First-principles data

formula; space group; method; theoretical minimum direct energy gap [eV]
tetragonal ZnBe2Se3; P42/mmc, No. 131; r2SCAN+rVV10; 1.91